{"compound": "Tm2Mo2C3", "space_group": "C2/m", "method": "r²SCAN", "elastic constant C44 [GPa]": 82.4, "elastic constant C55 [GPa]": 80.6, "elastic constant C66 [GPa]": 92.4, "elastic constant C15 [GPa]": -34.4, "elastic constant C25 [GPa]": 1.6, "elastic constant C35 [GPa]": 0.1}